DFT results

Crystal & Case & Method & Remark & log10 of the reaction rate per free site in s⁻¹ from the gas phase at 1 Torr and 250 °C & log10 of the reaction rate per free site in s⁻¹ from the gas phase at 1 Torr and 600 °C & log₁₀ of the surface reaction rate constant k (s⁻¹) from the adsorbed state at 25 °C & log₁₀ of the surface reaction rate constant k (s⁻¹) from the adsorbed state at 250 °C & log₁₀ of the surface reaction rate constant k (s⁻¹) from the adsorbed state at 600 °C \\
\hline
α-cristobalite SiO$_{2}$(101) at a single-silanol coverage of 4.9 groups/nm² & etch step (*O)3SiF + H2O(g) → (*O)2SiF(OH) + *OH (H2O breaking the Si-O back bond; biaxially strained by -2%), lateral cell size: 1.57 nm² & transition-state theory on r2SCAN+rVV10 & this method missed its lab check on barriers; a higher saddle may lie on the way & -8.3 & -4.2 & -16.6 & -4.5 & 2.0 \\